Task: estimate the vdW-DF3-opt1 result for Zr4Ta (P-1).
Answer: mean density of states in a window of roughly ±0.4 eV centred on E_F 1.569 states/eV per atom

Q: What does Stillinger-Weber (force field) give for Hg6Se4TeS (Cm)?
A: The volume per atom is 28.5 A^3/atom.